Q: What does r2SCAN+rVV10 give for a gain peak (mostly the Si-O stretch of O bonded to Hf and Si) in the infrared difference spectrum (after less before, reacting groups only, field normal to the surface, 20 cm-1 line width) of the step O-H* + (O)2Hf(NEtMe)2* → (O)3Hf(NEtMe)* + HNEtMe (earlier: Hf(NEtMe)4 binds at O-H and loses NEtMe as HNEtMe, then the grafted group loses NEtMe as HNEtMe to another O-H) on a-SiO$_2$ surface at a coverage of 4.1 OH/nm² (1.5 nm² per periodic cell) (remark: such values missed their lab check in r2SCAN+rVV10; one small patch, and a learned potential made the glass; the product may have lower forms)?
A: The harmonic wavenumber is 1081 1/cm.